* Mg2Ga2S2Se3 (P-3m1): SevenNet-l3i5+D3(BJ) (machine-learned potential) energy of formation -1.01 eV per atom
* HfRhCoGa (F-43m), +1.2% shear strain between [110] and [001]: DFT-PBEsol density of states within about 0.2 eV of the Fermi level 0.513 states/eV per atom, mean Fermi velocity 3.572 10⁵ m/s, spin polarisation near the Fermi level 29.16 %, largest spin moment on one atom 0.714 μB, energy relative to the unstrained cell 0.560 meV/atom, shear stress 1.043 GPa
* tin disulfide (SnS2), freestanding sheet: DFT (r2SCAN) lattice constant a 3.669 Å, mean distance to the nearest neighbour 2.574 Å, height between the outermost atoms 2.925 Å
* FeIr6Al (P4/mmm), spins parallel: DFT-PBEsol (remark: doubtful) net moment 0.30 μB per atom
* RhNiAgIn3 (Amm2), +2% biaxial strain in the (001) plane: DFT (r2SCAN) lattice constant a 3.259 Å, lattice constant b 4.704 Å, lattice constant c 13.65 Å, density 9.742 g/cm³, mean distance to the nearest neighbour 2.746 Å, shortest distance from Ni to its first shell of neighbours 2.666 Å
* Sc6As4TeS (C2/m), +2% uniaxial strain along [001]: PET-MAD-S 1.6 (machine-learned potential) energy relative to the unstrained cell 3.230 meV/atom, uniaxial stress, positive in tension 2.464 GPa
* MgScAg2 (P4/mmm): DFT-PBEsol volume 18.6 Å³ per atom
* ZrTaNbSb (I4/mmm): DFT-PBEsol lowest optical phonon at the zone centre (negative if imaginary) 83.04 cm⁻¹
* V5Si (Cmmm), +2% biaxial strain in the (001) plane, other dimensions held: PET-MAD-S 1.6 (machine-learned potential) energy relative to the unstrained cell 14.00 meV/atom, mean in-plane stress, positive in tension 8.271 GPa
* Ca4Ir2PdPtN4 (Fmmm): DFT-PBEsol density of states within about 0.4 eV of the Fermi level 0.368 states/eV per atom
* Hf3Pt (Pm-3n): DFT-PBEsol density of states within about 0.2 eV of the Fermi level 1.103 states/eV per atom
* Zr4PbSiN2 (P2/m): DFT (r2SCAN) lowest optical phonon at the zone centre (negative if imaginary) -57.66 cm⁻¹